Simulation summary

* ordered Hf0.5Zr0.5O2 in Pc, #7, Zn_Hf defect, ordered phase of the alloy, minimum-energy defect configuration at each q: HSE06 (remark: a doubtful state; not checked against measurements) Fermi level above EV at which the stable charge state changes between 0 and -2, for a hydrostatic volume change of -1.5% 1.395 eV, Fermi level above EV at which the stable charge state changes between 0 and -2, for a hydrostatic volume change of +1.5% 1.418 eV, Fermi level above EV at which the stable charge state changes between 0 and -2, with -2% biaxial strain in the (001) plane 1.419 eV, Fermi level above EV at which the stable charge state changes between 0 and -2, with +2% biaxial strain in the (001) plane 1.387 eV, CTL (0/-2) referenced to the valence band edge at -1% strain, uniaxial loading along [100] 1.406 eV, CTL (0/-2) referenced to the valence band edge at +1% strain, uniaxial loading along [100] 1.403 eV
* cubic Sc2O3 in Ia-3, Al on Sc's site, in its lowest form at each charge: HSE06 (remark: the supercell may bias an open shell's anisotropy; its two charges lie on unlike sites or axes; not checked against measurements) Fermi level above EV at which the stable charge state changes between +1 and 0, for a hydrostatic volume change of -1.5% 0.451 eV, Fermi level above EV at which the stable charge state changes between +1 and 0, for a hydrostatic volume change of +1.5% 0.530 eV, charge transition level ε(+1/0) relative to the VBM at -2% biaxial strain in the (001) plane, most favorable defect orientation 0.456 eV, charge transition level ε(+1/0) relative to the VBM at +2% biaxial strain in the (001) plane, most favorable defect orientation 0.523 eV, defect level E(+1/0) − Ev in the most stable orientation, uniaxially stressed along [110] to -1% strain 0.476 eV, defect level E(+1/0) − Ev in the most stable orientation, uniaxially stressed along [110] to +1% strain 0.499 eV
* m-HfO2, C_O-H_i, ground-state structure at each charge state q: HSE06 (remark: not checked against measurements) Fermi level above EV at which the stable charge state changes between +3 and +1, for a hydrostatic volume change of -1.5% 2.541 eV, Fermi level above EV at which the stable charge state changes between +3 and +1, for a hydrostatic volume change of +1.5% 2.615 eV, Fermi level above EV at which the stable charge state changes between +3 and +1, with -2% biaxial strain in the (001) plane 2.689 eV, Fermi level above EV at which the stable charge state changes between +3 and +1, with +2% biaxial strain in the (001) plane 2.545 eV, CTL (+3/+1) referenced to the valence band edge at -1% strain, uniaxial loading along [100] 2.598 eV, CTL (+3/+1) referenced to the valence band edge at +1% strain, uniaxial loading along [100] 2.535 eV
* baddeleyite (ZrO2), N_O defect, ground-state structure at each charge state q: HSE06 (remark: the supercell may bias an open shell's anisotropy; its two charges lie on unlike sites or axes; not checked against measurements) Fermi level above EV at which the stable charge state changes between +2 and -1, for a hydrostatic volume change of -1.5% 1.832 eV, Fermi level above EV at which the stable charge state changes between +2 and -1, for a hydrostatic volume change of +1.5% 1.851 eV, Fermi level above EV at which the stable charge state changes between +2 and -1, with -2% biaxial strain in the (001) plane 1.928 eV, Fermi level above EV at which the stable charge state changes between +2 and -1, with +2% biaxial strain in the (001) plane 1.825 eV, CTL (+2/-1) referenced to the valence band edge at -1% strain, uniaxial loading along [100] 1.857 eV, CTL (+2/-1) referenced to the valence band edge at +1% strain, uniaxial loading along [100] 1.816 eV
* α-quartz SiO2 in P3221, interstitial Cu, in its lowest form at each charge: HSE06 (remark: a doubtful state; not checked against measurements) Fermi level above EV at which the stable charge state changes between +1 and -1, for a hydrostatic volume change of -1.5% 5.805 eV, Fermi level above EV at which the stable charge state changes between +1 and -1, for a hydrostatic volume change of +1.5% 5.703 eV, Fermi level above EV at which the stable charge state changes between +1 and -1, with -2% biaxial strain in the (001) plane 5.941 eV, defect level E(+1/-1) − Ev in the most stable orientation, uniaxially stressed along [100] to -1% strain 5.811 eV, defect level E(+1/-1) − Ev in the most stable orientation, uniaxially stressed along [100] to +1% strain 5.697 eV
* wurtzite AlN in P63mc, #186, V_N defect, ground-state structure at each charge state q: HSE06 (remark: the spin is unsure; not checked against measurements) Fermi level above EV at which the stable charge state changes between 0 and -1, for a hydrostatic volume change of -1.5% 4.801 eV, Fermi level above EV at which the stable charge state changes between 0 and -1, for a hydrostatic volume change of +1.5% 4.738 eV, Fermi level above EV at which the stable charge state changes between 0 and -1, with -2% biaxial strain in the (001) plane 4.919 eV, Fermi level above EV at which the stable charge state changes between 0 and -1, with +2% biaxial strain in the (001) plane 4.551 eV, defect level E(0/-1) − Ev in the most stable orientation, uniaxially stressed along [100] to -1% strain 4.788 eV, defect level E(0/-1) − Ev in the most stable orientation, uniaxially stressed along [100] to +1% strain 4.722 eV
* MgO in Fm-3m, vacancy of Mg next to a vacancy of O, in its lowest form at each charge: HSE06 (remark: the supercell may bias an open shell's anisotropy; not checked against measurements) Fermi level above EV at which the stable charge state changes between -1 and -2, for a hydrostatic volume change of -1.5% 5.037 eV, Fermi level above EV at which the stable charge state changes between -1 and -2, for a hydrostatic volume change of +1.5% 4.945 eV, charge transition level ε(-1/-2) relative to the VBM at -2% biaxial strain in the (001) plane, most favorable defect orientation 5.027 eV, charge transition level ε(-1/-2) relative to the VBM at +2% biaxial strain in the (001) plane, most favorable defect orientation 4.900 eV, defect level E(-1/-2) − Ev in the most stable orientation, uniaxially stressed along [110] to -1% strain 4.981 eV, defect level E(-1/-2) − Ev in the most stable orientation, uniaxially stressed along [110] to +1% strain 4.934 eV
* CaF2 in Fm-3m, #225, V_F defect, ground-state structure at each charge state q: HSE06 (remark: the supercell may bias an open shell's anisotropy; not checked against measurements) Fermi level above EV at which the stable charge state changes between 0 and -1, for a hydrostatic volume change of -1.5% 8.557 eV, Fermi level above EV at which the stable charge state changes between 0 and -1, for a hydrostatic volume change of +1.5% 8.424 eV, Fermi level above EV at which the stable charge state changes between 0 and -1, with -2% biaxial strain in the (001) plane 8.558 eV, Fermi level above EV at which the stable charge state changes between 0 and -1, with +2% biaxial strain in the (001) plane 8.247 eV, CTL (0/-1) referenced to the valence band edge at -1% strain, uniaxial loading along [110] 8.502 eV, CTL (0/-1) referenced to the valence band edge at +1% strain, uniaxial loading along [110] 8.459 eV